Calculated properties

Task: estimate the GFN1-xTB (tight binding) result for SiC4 (space group R3m) (+2% biaxial strain in the (0001) plane).
Answer: total energy per atom referenced to zero strain 13.29 meV per atom and half-trace of the in-plane stress tensor (compression negative) 13.48 GPa

Q: What does GLLB-SC give for half-Heusler TiPtGe?
A: The hole conductivity effective mass (directional harmonic mean) is 0.620 m_e.